{"formula": "ordered Mg0.8Zn0.2O", "sg": "R-3m, no. 166", "case": "biaxially strained by -0.8% in the (0001) plane", "xc": "r2SCAN", "strain energy E_s [meV per atom]": 1.692, "avg. in-plane stress (+ = tension) [GPa]": -3.360}
{"formula": "ringwoodite (dimagnesium silicate)", "case": "uniaxial [111] strain of +3%", "xc": "PBEsol", "strain energy E_s [meV per atom]": 7.845, "longitudinal stress in uniaxial tension (+) or compression (−) [GPa]": 9.236}
{"formula": "3R-molybdenum(IV) selenide", "case": "uniaxial [11-20] strain of +0.75%", "xc": "GFN1-xTB (tight binding)", "strain energy E_s [meV per atom]": 0.419, "longitudinal stress in uniaxial tension (+) or compression (−) [GPa]": 0.869}
{"formula": "C1 Ge3 Si6", "sg": "Cm, no. 8", "case": "uniaxial [001] strain of +1.5%", "xc": "PBEsol", "strain energy E_s [meV per atom]": 2.478, "longitudinal stress in uniaxial tension (+) or compression (−) [GPa]": 2.829}
{"formula": "wurtzite GaN", "sg": "P63mc", "case": "+1.2% uniaxial strain along [11-20]", "xc": "GFN1-xTB (tight binding)", "strain energy E_s [meV per atom]": 0.849, "longitudinal stress in uniaxial tension (+) or compression (−) [GPa]": 1.739}
{"formula": "As1 Ga2 In1 N2", "sg": "P3m1, no. 156", "case": "biaxially strained by +3.6% in the (10-10) plane", "xc": "SevenNet-l3i5 (machine-learned potential)", "strain energy E_s [meV per atom]": 19.00, "avg. in-plane stress (+ = tension) [GPa]": 4.843}
{"formula": "Hg1 Sn1 Yb1", "sg": "P63mc, no. 186", "case": "biaxially strained by -2% in the (0001) plane", "xc": "r2SCAN", "strain energy E_s [meV per atom]": 8.607, "avg. in-plane stress (+ = tension) [GPa]": -2.764}
{"formula": "MoS3 (molybdenum(VI) sulfide)", "sg": "Imma, no. 74", "case": "biaxially strained by +2% in the (001) plane", "xc": "CHGNet 0.3.0 (machine-learned potential)", "strain energy E_s [meV per atom]": 6.501, "avg. in-plane stress (+ = tension) [GPa]": 2.567}
{"formula": "As1 Ga3 P2", "sg": "I-4m2, no. 119", "case": "biaxially strained by -3% in the (001) plane", "xc": "r2SCAN", "strain energy E_s [meV per atom]": 18.48, "avg. in-plane stress (+ = tension) [GPa]": -4.752}
{"formula": "T′-lanthanum copper oxide", "case": "biaxially strained by -2.25% in the (100) plane", "xc": "CHGNet 0.3.0 (machine-learned potential)", "strain energy E_s [meV per atom]": 6.487, "avg. in-plane stress (+ = tension) [GPa]": -3.295}
{"formula": "h-BN-type magnesium monoxide", "case": "biaxially strained by +0.75% in the (11-20) plane", "xc": "r2SCAN", "strain energy E_s [meV per atom]": 0.696, "avg. in-plane stress (+ = tension) [GPa]": 1.531}
{"formula": "BaNiF6 (barium hexafluoronickelate(IV))", "sg": "R-3m, no. 166", "case": "+2% axial strain along [1-100] at fixed cross-section", "xc": "optB88-vdW", "strain energy E_s [meV per atom]": 1.375, "longitudinal stress in uniaxial tension (+) or compression (−) [GPa]": 1.657}
{"formula": "Ba2 Br2 C1 N2", "sg": "C2/m, no. 12", "case": "-1.5% biaxial strain parallel to (001), zero out-of-plane strain", "xc": "PBEsol", "strain energy E_s [meV per atom]": 3.515, "avg. in-plane stress (+ = tension) [GPa]": -1.507}
{"formula": "CuCdGaS3", "sg": "Cm", "case": "+3% biaxial strain in the (001) plane", "xc": "PBEsol", "strain energy E_s [meV per atom]": 10.55, "avg. in-plane stress (+ = tension) [GPa]": 2.744}
{"formula": "LaAuO2", "sg": "R-3m", "case": "+0.5% biaxial strain in the (0001) plane", "xc": "r2SCAN", "strain energy E_s [meV per atom]": 0.481, "avg. in-plane stress (+ = tension) [GPa]": 0.789}
{"formula": "As2 Ga2 In5 P5", "sg": "R3m, no. 160", "case": "+1.5% biaxial strain parallel to (0001), zero out-of-plane strain", "xc": "r2SCAN", "strain energy E_s [meV per atom]": 5.593, "avg. in-plane stress (+ = tension) [GPa]": 2.316}
{"formula": "Al3 Mn1 Rh2", "sg": "P4/mmm, no. 123", "case": "+1.5% biaxial strain parallel to (001), zero out-of-plane strain", "xc": "SevenNet-0 (machine-learned potential)", "strain energy E_s [meV per atom]": 5.126, "avg. in-plane stress (+ = tension) [GPa]": 4.125}
{"formula": "ordered In0.75Al0.25As", "sg": "P3m1, no. 156", "case": "biaxially strained by -0.75% in the (0001) plane", "xc": "PET-OMAD-S (machine-learned potential)", "strain energy E_s [meV per atom]": 1.154, "avg. in-plane stress (+ = tension) [GPa]": -0.929}
{"formula": "Cu2 In1 Mg3", "sg": "P4/mmm, no. 123", "case": "biaxially strained by +1.5% in the (001) plane", "xc": "MS0", "remark": "doubtful: the k-mesh, or the interpolation on it, may be too coarse", "strain energy E_s [meV per atom]": -0.464, "avg. in-plane stress (+ = tension) [GPa]": -0.054}
{"formula": "Ag2 Au3", "sg": "C2/m, no. 12", "case": "+2.4% biaxial strain parallel to (001), zero out-of-plane strain", "xc": "EAM (force field)", "strain energy E_s [meV per atom]": 16.19, "avg. in-plane stress (+ = tension) [GPa]": 5.876}
{"formula": "orthorhombic AgCNS", "sg": "Pnnm, no. 58", "case": "biaxially strained by -2% in the (001) plane", "xc": "PBEsol", "strain energy E_s [meV per atom]": 1.407, "avg. in-plane stress (+ = tension) [GPa]": -0.604}
{"formula": "VSe (vanadium(II) selenide)", "sg": "P63/mmc, no. 194", "case": "-2.4% biaxial strain parallel to (0001), zero out-of-plane strain", "xc": "MACE-MPA-0 (machine-learned potential)", "remark": "not the ground state", "strain energy E_s [meV per atom]": 11.59, "avg. in-plane stress (+ = tension) [GPa]": -4.490}
{"formula": "Li4NCl", "sg": "R-3m", "case": "+1% biaxial strain in the (0001) plane, other dimensions held", "xc": "PBEsol", "strain energy E_s [meV per atom]": 0.889, "avg. in-plane stress (+ = tension) [GPa]": 1.161}
{"formula": "ScAl5N6", "sg": "P3m1", "case": "-3% biaxial strain in the (0001) plane", "xc": "r2SCAN", "strain energy E_s [meV per atom]": 28.23, "avg. in-plane stress (+ = tension) [GPa]": -14.09}
{"formula": "Ag2 La2 O5", "sg": "C2/m, no. 12", "case": "biaxially strained by -3% in the (100) plane", "xc": "HSE06", "remark": "doubtful", "strain energy E_s [meV per atom]": 19.54}
{"formula": "S2 Sb2 Te1", "sg": "R-3m, no. 166", "case": "biaxially strained by -1.5% in the (0001) plane", "xc": "r²SCAN+D3(BJ)", "strain energy E_s [meV per atom]": 3.853, "avg. in-plane stress (+ = tension) [GPa]": -1.538}
{"formula": "Al2 In2 N7 Sc3", "sg": "R-3m, no. 166", "case": "biaxially strained by -1% in the (0001) plane", "xc": "PBEsol", "strain energy E_s [meV per atom]": 3.390, "avg. in-plane stress (+ = tension) [GPa]": -5.148}
{"formula": "wurtzite gallium monoarsenide", "sg": "P63mc, no. 186", "case": "biaxially strained by -3% in the (11-20) plane", "xc": "LDA", "strain energy E_s [meV per atom]": 20.31, "avg. in-plane stress (+ = tension) [GPa]": -4.986}
{"formula": "rhombohedral barium metatitanate", "case": "uniaxial [11-20] strain of +1.5%", "xc": "PET-OMat-S (machine-learned potential)", "strain energy E_s [meV per atom]": 0.273, "longitudinal stress in uniaxial tension (+) or compression (−) [GPa]": 0.769}
{"formula": "ordered Sn0.1Ge0.3Si0.6", "sg": "Imm2, no. 44", "case": "biaxially strained by -3% in the (100) plane", "xc": "PBEsol", "strain energy E_s [meV per atom]": 19.44, "avg. in-plane stress (+ = tension) [GPa]": -4.595}
{"formula": "Al2 B6 N5 P3", "sg": "P3m1, no. 156", "case": "biaxially strained by -4.5% in the (0001) plane", "xc": "GFN1-xTB (tight binding)", "strain energy E_s [meV per atom]": 45.63, "avg. in-plane stress (+ = tension) [GPa]": -15.25}
{"formula": "Al4 As4 Ga2 N1 P1", "sg": "Cm, no. 8", "case": "+3% [001]/[010] shear strain", "xc": "PET-MAD-S 1.6 (machine-learned potential)", "strain energy E_s [meV per atom]": 2.923, "τ [GPa]": 1.585}